Computed values

Crystal	System	Method	Remark	Result
N-decorated O vacancy near the interface of amorphous Al2O3 on amorphous InGaZn4O7	0.2 Å into the amorphous Al2O3 from interface 1	HISS	one site in one model; a metastable level in HSE06; the same calculation in HSE06 missed its lab check	defect level (+1/0) above EV of a-InGaZn4O7 1.56 eV; defect level (0/-1) above EV of a-InGaZn4O7 1.78 eV
V_Zn–H complex near the a-HfO2/a-InGaZn4O7 interface	2.2 Å into the amorphous InGaZn4O7 from interface 1	TASK	one site in one model; one charge is only metastable; the glass itself may hold the carrier; the passivant doesn't stay bonded at the defect; the defect moves or rebonds away from this site; includes a wider rearrangement of the stack; the same calculation in HSE06 missed its lab check	defect level (+3/+2) above EV of a-InGaZn4O7 -0.40 eV